- pyridine adsorbed on hydroxylated monoclinic ZrO2(001), with 7.5 bridging OH per nm², coverage 0.93 per nm², intact: HSE06-D3//r2SCAN+rVV10 (remark: not checked against measurements) energy of adsorption, negative when adsorption is favorable -1.09 eV
- hexagonal Re (rhenium) [No. 194], C–vacancy complex: r2SCAN+rVV10 on rescaled r2SCAN geometries (remark: not checked against measurements) common logarithm of the vacancy content per matrix atom that puts half of the C in C–vacancy complexes at 100 °C -8.7, common logarithm of the vacancy content per matrix atom that puts half of the C in C–vacancy complexes at 400 °C -5.3, common logarithm of the vacancy content per matrix atom that puts half of the C in C–vacancy complexes at 800 °C -3.7
- monoclinic (P21/c) ZrO2 with V on 6.25% of the cation sites and N on 3.12% of the anion sites, stress-free, one quasi-random Zr30V2O62N2 cell: r2SCAN+rVV10 (remark: not checked against measurements) shortest lattice parameter of the pseudocubic cell 5.127 Å, pseudocubic lattice parameter b_pc, with a_pc ≤ b_pc ≤ c_pc 5.197 Å, longest pseudocubic axis 5.298 Å
- the gas-phase dissociative electron attachment e⁻ + Co(acac)(C2H4) → Co(C2H4)⁻ + acac, acac: acetylacetonato: r2SCAN-D4//ωB97X-D3(BJ) (remark: not checked against measurements; a ground state's spin is unsure) reaction threshold energy from thermochemistry at 0 K 4.26 eV
- aqueous-phase hydrolysis of the Mo-O linkage by water in the MoO2(OH)-OMoO2OH cluster representing MoO3, 2 extra explicit H2O, pure water, hydrolysis reaction: ωB97M-V/SMD//B3LYP-D4 (remark: this method missed its lab check; includes the metal's uptake of water; the metal may hold too few waters; forms with a further bridge, which can be much lower, were left out) free energy of the pre-reaction complex with respect to the isolated reactants at 25 °C -6.9 kJ/mol, ΔG_TS relative to the free reactants for Mo–O bond scission at 25 °C 31.1 kJ/mol, ΔG_PC relative to isolated reactants (T = 25 °C) 18.4 kJ/mol
- cubic C (carbon) [No. 227], Pt at a substitutional site, spin-1/2 defect with charge +1 in a roughly C_3v configuration: DD-PBE0 on HSE06 geometries sum of C atomic spin populations 0.77 electrons, sum of Pt atomic spin populations 0.23 electrons
- monoclinic β-Ga2O3 (C2/m) with 1.11% of the O atoms replaced by S (6.3×10²⁰ cm⁻³), neutral-dopant supercell, site adjacent to 3 Ga atoms (1 on tetrahedral sites), cell held at the pristine r2SCAN lattice, spin-orbit coupling omitted: TASK on r2SCAN geometries (remark: not checked against measurements) calculated centre of gravity of the impurity band in the band gap above the top of the valence band 0.38 eV, calculated energy of the in-gap impurity band bottom with respect to the valence band edge 0.25 eV, calculated top of the impurity band in the band gap, measured from the valence band maximum 0.52 eV, electron occupancy of the impurity band in the bandgap 100 %, S contribution to the impurity band in the band gap 31 %, in-gap IB weight on the NN atoms of S 6 %
- 6-atom Pd nucleus on a substrate-free MoS2 monolayer with one S vacancy for every 16 top S sites, no chemical reaction with the support: HSE06+D3(BJ)//r2SCAN+rVV10 (remark: the same calculation in r2SCAN+rVV10 missed its lab check; the flat form isn't level) heaped or upright form energy, taken relative to the flat-lying form -0.50 eV
- ZrO2 (polar orthorhombic, No. 29) doped with Sr and Nb on 6.25% and 12.5% of the cation sites respectively, unstressed, a single quasi-random Zr26Nb4Sr2O64 supercell, uniform P reversal in which polar and spacer layers trade places: HSE06 on r2SCAN+rVV10 geometries (remark: not checked against measurements) ferroelectric switching barrier 28.4 meV per formula unit
- the gas-phase dissociative electron attachment e⁻ + ZrCl3(dmae) → ZrCl2(dmae)⁻ + Cl, dmae: 2-dimethylaminoethoxo: ωB97M-V//ωB97X-D3(BJ) (remark: not checked against measurements) reaction threshold energy from thermochemistry at 0 K 4.38 eV
- the third transition state in the aqueous cleavage of the Si-O bond of Si(CH3)(OH)2-OSi(OH)3 (a cluster model of a low-k organosilicate) by H2F3⁻, 3 further explicit waters, etchant at 1 mol/L, associative path; at this point: Si-O breaks: ωB97M-V/SMD//B3LYP-D4 WBI of the Si–O bond to the leaving group 0.18, IAO charge on the central Si atom 1.86 e, IAO charge q(O) of the leaving atom -0.90 e
- monoclinic HfO2 [P21/c], W on Hf's site next to interstitial H, net spin 1 μB at charge +2 and 2 μB at charge +1, in a metastable form at charge +1: DD-r2SCAN + one-dimensional multiphonon theory with HSE06 coupling (remark: the pair isn't bound at some charges; from an extrapolated curve; other routes probably dominate; such values missed their lab check badly, and real capture can be far faster) electron capture cross-section σ_n at room temperature via direct multiphonon emission, defect charge q = +2 before capture 1.2e-21 cm²
- amorphous Ga-Zn oxide (Ga:Zn = 1:2), O atom (bonded to 4 Zn; 3.51 Å from the defect) at an O vacancy (charge +2; the missing O was bonded to 2 Ga and 1 Zn; nearest metals Zn at 2.8 Å, Ga at 2.9 Å, Ga at 3.0 Å, Zn at 3.0 Å and Ga at 3.3 Å): DFT (r2SCAN) (remark: such values missed their lab check; a learned potential made the glass; includes a lasting rearrangement of the glass; the sign means little, as η is near 1) oxygen-17 quadrupolar coupling C_Q 2.59 MHz, η_Q 0.97
- single interstitial Ta atom in a-Al2O3, q = +2, midgap Fermi level, mean over the most stable site in each supercell: DFT (r2SCAN) (remark: not checked against measurements; a learned potential made the glass) solution energy referenced to bulk Ta 1.86 eV, insertion energy relative to an isolated Ta atom -6.06 eV
- Y on Ru's site in amorphous Ru70Ta30, mean over sites: DFT (r2SCAN) (remark: not checked against measurements; a learned potential made the glass; some hops differ from the host atom's; only 1 site gave a value; sites were chosen for an easy hop of the host's atom) dopant–vacancy pair binding energy, adjacent Ru vacancy, positive if attractive 2.12 eV
- SiO2-on-silicon system with (110) substrate orientation, added P atom (bonded to 3 O at 1.59 to 1.64 Å; 4.3 Å into the amorphous SiO2 from the interface) at a Si dangling bond (backed by three O) with P in place of the Si (charge 0; 4.3 Å into the amorphous SiO2 from the interface) in a stack: r2SCAN ΔSCF on HSE06 geometries (remark: atoms' shifts narrowly missed their lab check; one small model of the interface) P 2p3/2 peak position in binding energy (zero at the Si VBM, one-point experimental calibration) 132.88 eV